- SiOCH, modeled as methylated amorphous SiO2 with 2.8 Si-CH3 and 1.4 OH per nm², reaction O-[C6H15Si]* + Ru(EtCp)2 → O-Ru(EtCp)* + [C6H15Si]EtCp (Ru(EtCp)2 = bis(ethylcyclopentadienyl)ruthenium) at a full inhibitor layer of butyl(dimethylamino)dimethylsilane (bound by SiMe2(nBu)(NMe2) + H* → SiC6H15* + C2H7N; 0.7 per nm²), 1.45 nm² cell, gas at 10 Pa: transition-state theory on rev-vdW-DF2//r²SCAN+rVV10 (remark: not checked against measurements; a higher saddle may lie on the way; from a constrained structure, not a true saddle; one patch of a glass that a learned potential made; the slab may have a lower form; with estimated vibrations) log10[k(250 °C)/s⁻¹] for the adsorbed precursor state reacting -21.2